Calculated properties

Formula & Method & Remark & ΔE (vs. P$\bar{3}$m1 phase) [meV atom⁻¹] \\
\hline
B1 MgTe & rev-vdW-DF2 & doubtful: two programs disagree under rev-vdW-DF2 & -26.95 \\